Relaxed structures from a DFT study of Al(C2H5)3 adsorbed on Al-terminated Al3Ta(110) precovered with 17.2 Al per nm²

They can include metastable forms and reference structures, such as a clean host or a free molecule. Learned potentials proposed many of the starting structures, and made any amorphous part.

A slab (Al91C6H15Ta18), relaxed in rev-vdW-DF2 with the first 48 atoms held:
130
Lattice="10.8783 0 0 -2.7196 12.8247 0 0 0 30" pbc="T T F"
Al 1.36 2.138 6
Al 4.079 2.138 6
Al 6.799 2.138 6
Al 9.518 2.138 6
Al -1.36 6.412 6
Al 1.36 6.412 6
Al 4.079 6.412 6
Al 6.799 6.412 6
Al -1.36 10.687 6
Al 1.36 10.687 6
Al 4.079 10.687 6
Al 6.799 10.687 6
Al 0 0 7.36
Ta 2.72 0 7.36
Al 5.439 0 7.36
Ta 8.159 0 7.36
Ta 0 4.275 7.36
Al 2.72 4.275 7.36
Ta 5.439 4.275 7.36
Al 8.159 4.275 7.36
Al 0 8.55 7.36
Ta 2.72 8.55 7.36
Al 5.439 8.55 7.36
Ta 8.159 8.55 7.36
Al 1.36 2.138 8.72
Al 4.079 2.138 8.72
Al 6.799 2.138 8.72
Al 9.518 2.138 8.72
Al -1.36 6.412 8.72
Al 1.36 6.412 8.72
Al 4.079 6.412 8.72
Al 6.799 6.412 8.72
Al -1.36 10.687 8.72
Al 1.36 10.687 8.72
Al 4.079 10.687 8.72
Al 6.799 10.687 8.72
Ta 0 0 10.079
Al 2.72 0 10.079
Ta 5.439 0 10.079
Al 8.159 0 10.079
Al 0 4.275 10.079
Ta 2.72 4.275 10.079
Al 5.439 4.275 10.079
Ta 8.159 4.275 10.079
Ta 0 8.55 10.079
Al 2.72 8.55 10.079
Ta 5.439 8.55 10.079
Al 8.159 8.55 10.079
Al 1.36 2.137 11.44
Al 4.079 2.137 11.441
Al 6.799 2.136 11.44
Al 9.519 2.136 11.441
Al -1.359 6.412 11.44
Al 1.359 6.412 11.442
Al 4.079 6.412 11.441
Al 6.798 6.413 11.435
Al -1.359 10.686 11.439
Al 1.359 10.686 11.438
Al 4.079 10.686 11.437
Al 6.798 10.686 11.438
Ta -0.001 4.273 12.742
Ta 5.441 4.273 12.743
Ta 2.718 8.55 12.73
Ta 8.158 8.545 12.738
Ta -0.001 12.823 12.731
Ta 5.439 12.821 12.729
Al 8.16 4.271 12.934
Al 0.001 8.547 12.949
Al 5.437 8.549 12.941
Al 2.718 12.816 12.939
Al 8.159 12.817 12.936
Al 2.72 4.273 12.95
Al 1.36 2.128 14.166
Al 4.079 2.127 14.173
Al 6.798 2.121 14.168
Al 9.52 2.121 14.172
Al 1.358 6.412 14.175
Al 4.08 6.414 14.171
Al 6.8 6.41 14.155
Al 9.518 6.408 14.172
Al -1.36 10.682 14.167
Al 1.357 10.681 14.166
Al 4.078 10.681 14.166
Al 6.798 10.681 14.166
Al 2.71 8.544 15.548
Al 5.437 12.805 15.546
Al 0.012 4.254 15.569
Al 5.434 4.255 15.567
Al 8.156 8.529 15.56
Al -0.003 12.814 15.551
Al 8.165 4.205 15.828
Al 2.722 4.248 15.898
Al -0.01 8.517 15.909
Al 5.433 8.535 15.879
Al 2.715 12.803 15.864
Al 8.156 12.8 15.86
Al 1.359 2.098 16.989
Al 4.082 2.107 17.001
Al 6.798 2.096 16.996
Al 9.521 2.093 16.993
Al 1.369 6.399 16.991
Al 4.073 6.409 16.985
Al 6.785 6.377 16.951
Al 9.522 6.36 17.003
Al -1.364 10.678 16.984
Al 1.351 10.671 16.989
Al 4.076 10.671 16.993
Al 6.794 10.676 16.991
H 6.456 4.096 18.936
H -0.188 4.188 18.914
H 6.82 8.487 19.212
H -1.52 8.996 19.395
Al 7.986 6.154 19.587
H 4.776 5.874 19.774
C 6.625 4.69 19.855
C -0.487 4.294 19.973
H -0.309 6.466 20.009
C 7.468 8.049 19.994
H 9.654 3.499 20.174
C -1.053 5.687 20.248
C 8.669 8.967 20.26
C 5.279 5.143 20.433
H 8.374 10.009 20.47
H 7.116 3.982 20.553
H 0.409 4.067 20.576
H 4.575 4.304 20.574
H 6.822 8.005 20.894
H -1.611 8.618 21.117
H 9.637 5.797 21.339
H 5.399 5.636 21.411

A slab (Al91C6H15Ta18), relaxed in rev-vdW-DF2 with the first 48 atoms held:
130
Lattice="10.8783 0 0 -2.7196 12.8247 0 0 0 30" pbc="T T F"
Al 1.36 2.138 6
Al 4.079 2.138 6
Al 6.799 2.138 6
Al 9.518 2.138 6
Al -1.36 6.412 6
Al 1.36 6.412 6
Al 4.079 6.412 6
Al 6.799 6.412 6
Al -1.36 10.687 6
Al 1.36 10.687 6
Al 4.079 10.687 6
Al 6.799 10.687 6
Al 0 0 7.36
Ta 2.72 0 7.36
Al 5.439 0 7.36
Ta 8.159 0 7.36
Ta 0 4.275 7.36
Al 2.72 4.275 7.36
Ta 5.439 4.275 7.36
Al 8.159 4.275 7.36
Al 0 8.55 7.36
Ta 2.72 8.55 7.36
Al 5.439 8.55 7.36
Ta 8.159 8.55 7.36
Al 1.36 2.138 8.72
Al 4.079 2.138 8.72
Al 6.799 2.138 8.72
Al 9.518 2.138 8.72
Al -1.36 6.412 8.72
Al 1.36 6.412 8.72
Al 4.079 6.412 8.72
Al 6.799 6.412 8.72
Al -1.36 10.687 8.72
Al 1.36 10.687 8.72
Al 4.079 10.687 8.72
Al 6.799 10.687 8.72
Ta 0 0 10.079
Al 2.72 0 10.079
Ta 5.439 0 10.079
Al 8.159 0 10.079
Al 0 4.275 10.079
Ta 2.72 4.275 10.079
Al 5.439 4.275 10.079
Ta 8.159 4.275 10.079
Ta 0 8.55 10.079
Al 2.72 8.55 10.079
Ta 5.439 8.55 10.079
Al 8.159 8.55 10.079
Al 1.36 2.138 11.439
Al 4.081 2.137 11.441
Al 6.798 2.137 11.44
Al 9.519 2.138 11.436
Al -1.36 6.413 11.439
Al 1.36 6.413 11.441
Al 4.079 6.413 11.441
Al 6.798 6.414 11.441
Al -1.36 10.688 11.438
Al 1.361 10.688 11.437
Al 4.079 10.689 11.44
Al 6.8 10.689 11.439
Ta 2.722 -0.001 12.728
Ta 8.159 0.005 12.74
Ta -0.001 4.277 12.74
Ta 5.44 4.277 12.742
Ta 2.72 8.552 12.733
Ta 8.158 8.553 12.731
Al 0.003 0.002 12.942
Al 5.438 0.001 12.946
Al 2.72 4.278 12.948
Al 8.159 4.279 12.934
Al 0.001 8.557 12.94
Al 5.438 8.558 12.94
Al 1.361 2.137 14.163
Al 4.081 2.135 14.173
Al 6.798 2.141 14.167
Al 9.518 2.145 14.16
Al -1.359 6.427 14.169
Al 1.36 6.423 14.172
Al 4.078 6.422 14.17
Al 6.796 6.427 14.173
Al -1.36 10.693 14.168
Al 1.361 10.694 14.164
Al 4.079 10.696 14.172
Al 6.799 10.694 14.168
Al 2.724 0.007 15.545
Al 8.156 0.025 15.563
Al 0.004 4.293 15.563
Al 5.429 4.295 15.569
Al 2.717 8.566 15.556
Al 8.155 8.566 15.55
Al 8.154 4.337 15.837
Al 0.001 0.012 15.871
Al 5.444 0.044 15.911
Al 2.715 4.307 15.888
Al -0.002 8.573 15.868
Al 5.435 8.577 15.869
Al 9.535 2.172 16.947
Al 1.368 2.143 16.97
Al 4.065 2.155 16.98
Al 6.795 2.187 17.012
Al -1.362 6.449 16.996
Al 1.353 6.444 16.998
Al 4.076 6.446 16.996
Al 6.792 6.451 16.996
Al -1.362 10.705 16.996
Al 1.361 10.71 16.988
Al 4.077 10.708 16.994
Al 6.798 10.703 16.994
H 0.371 3.989 19.006
H 5.516 4.106 18.963
H 6.152 12.637 19.044
H 0.363 0.692 19.535
Al 8.377 2.317 19.573
H 8.904 4.83 19.577
H 5.78 1.668 19.738
C 9.091 0.467 19.911
C 5.748 3.839 20.011
C 0.007 4.067 20.047
C 6.434 2.474 20.11
C 9.358 3.977 20.117
C 10.561 0.32 20.321
H 6.387 4.646 20.404
H 0.394 5.022 20.444
H 8.122 12.095 20.515
H 0.496 3.257 20.61
H 4.794 3.877 20.564
H 8.439 0.077 20.72
H -0.092 0.891 21.235
H 6.596 2.227 21.183
H 9.035 4.111 21.171

A slab (Al91C6H15Ta18), relaxed in rev-vdW-DF2 with the first 48 atoms held:
130
Lattice="10.8783 0 0 -2.7196 12.8247 0 0 0 30" pbc="T T F"
Al 1.36 2.138 6
Al 4.079 2.138 6
Al 6.799 2.138 6
Al 9.518 2.138 6
Al -1.36 6.412 6
Al 1.36 6.412 6
Al 4.079 6.412 6
Al 6.799 6.412 6
Al -1.36 10.687 6
Al 1.36 10.687 6
Al 4.079 10.687 6
Al 6.799 10.687 6
Al 0 0 7.36
Ta 2.72 0 7.36
Al 5.439 0 7.36
Ta 8.159 0 7.36
Ta 0 4.275 7.36
Al 2.72 4.275 7.36
Ta 5.439 4.275 7.36
Al 8.159 4.275 7.36
Al 0 8.55 7.36
Ta 2.72 8.55 7.36
Al 5.439 8.55 7.36
Ta 8.159 8.55 7.36
Al 1.36 2.138 8.72
Al 4.079 2.138 8.72
Al 6.799 2.138 8.72
Al 9.518 2.138 8.72
Al -1.36 6.412 8.72
Al 1.36 6.412 8.72
Al 4.079 6.412 8.72
Al 6.799 6.412 8.72
Al -1.36 10.687 8.72
Al 1.36 10.687 8.72
Al 4.079 10.687 8.72
Al 6.799 10.687 8.72
Ta 0 0 10.079
Al 2.72 0 10.079
Ta 5.439 0 10.079
Al 8.159 0 10.079
Al 0 4.275 10.079
Ta 2.72 4.275 10.079
Al 5.439 4.275 10.079
Ta 8.159 4.275 10.079
Ta 0 8.55 10.079
Al 2.72 8.55 10.079
Ta 5.439 8.55 10.079
Al 8.159 8.55 10.079
Al 1.36 2.136 11.44
Al 4.08 2.137 11.441
Al 6.799 2.138 11.44
Al 9.518 2.137 11.441
Al -1.36 6.412 11.441
Al 1.359 6.413 11.438
Al 4.08 6.413 11.438
Al 6.799 6.412 11.441
Al -1.359 10.687 11.438
Al 1.36 10.686 11.438
Al 4.08 10.686 11.439
Al 6.799 10.687 11.438
Ta 8.158 0 12.731
Ta 0.001 4.273 12.741
Ta 5.438 4.273 12.742
Ta 2.72 8.547 12.736
Ta 8.159 8.55 12.73
Ta 0 12.822 12.73
Al 2.72 4.273 12.934
Al 8.159 4.273 12.948
Al -0.001 8.549 12.944
Al 5.441 8.549 12.946
Al 2.72 12.818 12.937
Al 8.158 12.816 12.939
Al 1.358 2.121 14.168
Al 4.081 2.122 14.173
Al 6.798 2.13 14.168
Al 9.518 2.128 14.172
Al -1.359 6.414 14.17
Al 1.361 6.412 14.164
Al 4.078 6.411 14.164
Al 6.798 6.413 14.173
Al -1.359 10.681 14.166
Al 1.361 10.679 14.168
Al 4.079 10.684 14.166
Al 6.797 10.683 14.168
Al 8.159 8.546 15.548
Al -0.002 12.803 15.549
Al -0.009 4.255 15.565
Al 5.446 4.259 15.568
Al 2.72 8.526 15.558
Al 5.435 12.818 15.552
Al 2.718 4.204 15.819
Al 8.157 4.251 15.895
Al 0.005 8.522 15.9
Al 5.434 8.526 15.895
Al 2.716 12.806 15.862
Al 8.154 12.803 15.864
Al 1.356 2.095 16.994
Al 4.078 2.098 16.998
Al 6.794 2.11 16.997
Al 9.518 2.107 16.998
Al 1.35 6.362 16.975
Al 4.086 6.359 16.98
Al 6.805 6.405 16.985
Al 9.51 6.402 16.985
Al -1.359 10.67 16.991
Al 1.36 10.672 16.995
Al 4.079 10.683 16.981
Al 6.794 10.673 16.992
H 0.689 4.186 18.815
H 4.701 4.216 18.949
H 3.979 8.75 19.082
Al 2.675 5.818 19.553
C 1.021 4.669 19.753
H -0.546 6.205 19.845
H 5.973 6.272 19.837
H 1.58 8.126 19.84
C 4.375 4.765 19.853
C 3.675 8.633 20.139
C 2.489 7.671 20.279
H 1.383 3.827 20.378
C -0.172 5.349 20.435
H 4.012 3.969 20.536
C 5.573 5.478 20.491
H 3.454 9.645 20.521
H 9.853 4.663 20.577
H 6.407 4.787 20.702
H 4.566 8.269 20.673
H 0.097 5.748 21.426
H 5.299 5.96 21.443
H 2.242 7.543 21.352

A slab (Al91C6H15Ta18), relaxed in rev-vdW-DF2 with the first 48 atoms held:
130
Lattice="10.8783 0 0 -2.7196 12.8247 0 0 0 30" pbc="T T F"
Al 1.36 2.138 6
Al 4.079 2.138 6
Al 6.799 2.138 6
Al 9.518 2.138 6
Al -1.36 6.412 6
Al 1.36 6.412 6
Al 4.079 6.412 6
Al 6.799 6.412 6
Al -1.36 10.687 6
Al 1.36 10.687 6
Al 4.079 10.687 6
Al 6.799 10.687 6
Al 0 0 7.36
Ta 2.72 0 7.36
Al 5.439 0 7.36
Ta 8.159 0 7.36
Ta 0 4.275 7.36
Al 2.72 4.275 7.36
Ta 5.439 4.275 7.36
Al 8.159 4.275 7.36
Al 0 8.55 7.36
Ta 2.72 8.55 7.36
Al 5.439 8.55 7.36
Ta 8.159 8.55 7.36
Al 1.36 2.138 8.72
Al 4.079 2.138 8.72
Al 6.799 2.138 8.72
Al 9.518 2.138 8.72
Al -1.36 6.412 8.72
Al 1.36 6.412 8.72
Al 4.079 6.412 8.72
Al 6.799 6.412 8.72
Al -1.36 10.687 8.72
Al 1.36 10.687 8.72
Al 4.079 10.687 8.72
Al 6.799 10.687 8.72
Ta 0 0 10.079
Al 2.72 0 10.079
Ta 5.439 0 10.079
Al 8.159 0 10.079
Al 0 4.275 10.079
Ta 2.72 4.275 10.079
Al 5.439 4.275 10.079
Ta 8.159 4.275 10.079
Ta 0 8.55 10.079
Al 2.72 8.55 10.079
Ta 5.439 8.55 10.079
Al 8.159 8.55 10.079
Al 1.36 2.139 11.437
Al 4.079 2.138 11.438
Al 6.799 2.138 11.437
Al 9.518 2.139 11.44
Al -1.361 6.412 11.434
Al 1.361 6.412 11.441
Al 4.079 6.413 11.441
Al 6.799 6.413 11.442
Al -1.36 10.688 11.44
Al 1.36 10.688 11.44
Al 4.08 10.687 11.441
Al 6.798 10.687 11.44
Ta 2.719 0.002 12.728
Ta 8.159 0.002 12.732
Ta 0 4.279 12.738
Ta 5.438 4.274 12.73
Ta 2.719 8.551 12.742
Ta 8.161 8.552 12.742
Al -0.001 0.006 12.937
Al 5.439 0.008 12.938
Al 2.721 4.278 12.949
Al 8.156 4.274 12.941
Al 0.001 8.553 12.934
Al 5.439 8.551 12.951
Al 1.358 2.143 14.162
Al 4.076 2.144 14.167
Al 6.798 2.141 14.165
Al 9.518 2.141 14.171
Al -1.359 6.414 14.152
Al 1.359 6.415 14.176
Al 4.079 6.412 14.172
Al 6.8 6.409 14.174
Al -1.362 10.702 14.171
Al 1.361 10.702 14.169
Al 4.08 10.697 14.17
Al 6.799 10.696 14.17
Al 2.715 0.019 15.545
Al 5.428 4.28 15.549
Al 8.157 0.007 15.552
Al -0.004 4.293 15.559
Al 2.733 8.57 15.569
Al 8.156 8.566 15.567
Al 0.006 8.617 15.829
Al 5.437 0.024 15.861
Al 10.873 0.016 15.863
Al 2.709 4.308 15.91
Al 8.152 4.282 15.877
Al 5.444 8.572 15.899
Al 1.354 2.145 16.981
Al 9.513 2.142 16.991
Al 4.07 2.154 16.991
Al 6.795 2.15 16.993
Al 4.089 6.424 16.99
Al 6.795 6.41 16.986
Al 9.505 6.441 16.95
Al 1.364 6.464 17.004
Al -1.36 10.726 16.997
Al 1.363 10.73 16.993
Al 4.079 10.723 16.991
Al 6.802 10.713 17
H 2.543 8.617 18.924
H -1.701 8.711 18.929
H 9.54 4.329 19.207
H 1.198 3.813 19.396
Al -0.165 6.659 19.588
H 7.505 6.941 19.793
C -1.524 8.126 19.852
C -0.691 4.765 19.991
H 2.414 6.335 20.012
C 2.248 8.508 19.983
H 1.515 9.306 20.19
C 0.507 3.843 20.259
C 1.674 7.117 20.254
C 8.013 7.677 20.444
H 0.207 2.8 20.465
H -1.029 8.84 20.539
H 7.31 8.516 20.585
H 3.147 8.726 20.584
H 9.539 4.809 20.889
H 1.103 4.188 21.118
H 1.487 7.004 21.345
H 8.141 7.19 21.424

A slab (Al91C6H15Ta18), relaxed in rev-vdW-DF2 with the first 48 atoms held:
130
Lattice="10.8783 0 0 -2.7196 12.8247 0 0 0 30" pbc="T T F"
Al 1.36 2.138 6
Al 4.079 2.138 6
Al 6.799 2.138 6
Al 9.518 2.138 6
Al -1.36 6.412 6
Al 1.36 6.412 6
Al 4.079 6.412 6
Al 6.799 6.412 6
Al -1.36 10.687 6
Al 1.36 10.687 6
Al 4.079 10.687 6
Al 6.799 10.687 6
Al 0 0 7.36
Ta 2.72 0 7.36
Al 5.439 0 7.36
Ta 8.159 0 7.36
Ta 0 4.275 7.36
Al 2.72 4.275 7.36
Ta 5.439 4.275 7.36
Al 8.159 4.275 7.36
Al 0 8.55 7.36
Ta 2.72 8.55 7.36
Al 5.439 8.55 7.36
Ta 8.159 8.55 7.36
Al 1.36 2.138 8.72
Al 4.079 2.138 8.72
Al 6.799 2.138 8.72
Al 9.518 2.138 8.72
Al -1.36 6.412 8.72
Al 1.36 6.412 8.72
Al 4.079 6.412 8.72
Al 6.799 6.412 8.72
Al -1.36 10.687 8.72
Al 1.36 10.687 8.72
Al 4.079 10.687 8.72
Al 6.799 10.687 8.72
Ta 0 0 10.079
Al 2.72 0 10.079
Ta 5.439 0 10.079
Al 8.159 0 10.079
Al 0 4.275 10.079
Ta 2.72 4.275 10.079
Al 5.439 4.275 10.079
Ta 8.159 4.275 10.079
Ta 0 8.55 10.079
Al 2.72 8.55 10.079
Ta 5.439 8.55 10.079
Al 8.159 8.55 10.079
Al 1.359 2.137 11.44
Al 4.08 2.138 11.44
Al 6.799 2.138 11.435
Al 9.52 2.137 11.44
Al -1.359 6.413 11.44
Al 1.36 6.412 11.441
Al 4.08 6.413 11.44
Al 6.799 6.414 11.441
Al -1.36 10.688 11.437
Al 1.36 10.688 11.438
Al 4.079 10.689 11.44
Al 6.8 10.689 11.439
Ta 8.159 0.005 12.74
Ta 0 4.278 12.742
Ta 5.441 4.277 12.74
Ta 2.721 8.552 12.732
Ta 8.159 8.553 12.732
Ta -0.001 12.823 12.728
Al 0.002 0.002 12.946
Al 5.437 0.002 12.943
Al 2.72 4.277 12.948
Al 8.16 4.279 12.934
Al 0.001 8.557 12.94
Al 5.44 8.558 12.939
Al 1.36 2.135 14.168
Al 4.08 2.137 14.168
Al 6.801 2.144 14.156
Al 9.521 2.141 14.169
Al -1.356 6.427 14.171
Al 1.363 6.421 14.172
Al 4.081 6.422 14.167
Al 6.799 6.428 14.172
Al -1.361 10.695 14.166
Al 1.362 10.691 14.166
Al 4.08 10.693 14.172
Al 6.799 10.697 14.168
Al 2.717 0.007 15.545
Al 8.164 0.025 15.562
Al 0.015 4.295 15.569
Al 5.439 4.292 15.564
Al 2.725 8.558 15.553
Al 8.161 8.573 15.552
Al 8.166 4.34 15.838
Al -0.003 0.043 15.912
Al 5.441 0.011 15.872
Al 2.73 4.304 15.891
Al 0.005 8.573 15.867
Al 5.443 8.577 15.868
Al 6.791 2.17 16.949
Al 4.079 2.142 16.974
Al 1.381 2.152 16.976
Al 9.531 2.189 17.009
Al 1.366 6.443 16.997
Al 4.089 6.445 16.996
Al -1.351 6.453 16.996
Al 6.802 6.453 16.995
Al -1.36 10.71 16.99
Al 1.364 10.703 16.994
Al 4.081 10.701 16.994
Al 6.802 10.708 16.992
H 5.153 4.035 18.99
H -0.007 4.07 18.975
H 4.755 12.632 19.04
H 5.109 0.695 19.535
Al 7.989 2.308 19.57
H 7.503 4.827 19.605
H -0.301 1.623 19.719
C 7.26 0.464 19.907
C -0.235 3.79 20.021
C 5.503 4.087 20.037
C 9.936 2.434 20.103
C 7.028 3.974 20.127
C 5.79 0.324 20.32
H -0.858 4.6 20.431
H 5.124 5.039 20.449
H 2.787 12.1 20.519
H 4.996 3.273 20.578
H 0.724 3.803 20.566
H 7.912 0.072 20.714
H 5.569 0.899 21.233
H 9.773 2.176 21.173
H 7.34 4.087 21.186
